Calculated properties

With r²SCAN, we obtain for an O atom (bonded to 2 In and 1 Ga; 2.99 Å from the defect) at an O vacancy holding one H (charge +1; as H on metal; the missing O was bonded to 2 In and 1 Ga; nearest metals Ga at 1.9 Å, In at 2.1 Å, In at 2.5 Å, Ga at 3.5 Å and In at 3.5 Å) in melt-quenched amorphous InGaZnO4 (quench rate 270 K/ps) (remark: not checked against measurements; a learned potential made the glass; without the cell's charged background, about 0.2 eV higher per unit of positive charge; with the core hole its sign may differ) an initial-state O 1s binding-energy shift (relative to its element's mean in the defect-free film) of -0.06 eV and an initial-state O 1s binding-energy shift (relative to the same atom without the defect) of -0.03 eV.